First-principles data

According to PBEsol, the AuCsSe3(001) surface in No. 15 (7.1 Å thin film) has a VBM depth below vacuum of 4.85 eV. At the SCAN+rVV10 level, the Al5Ga2N7(001) surface in No. 12 (12.8 Å thin film) shows a VBM depth below vacuum of 5.49 eV.